First-principles data

C8H6Se2 (P2_1/c), external pressure of 3 GPa by MGGAC (remark: doubtful) => electron effective mass 1.78 mₑ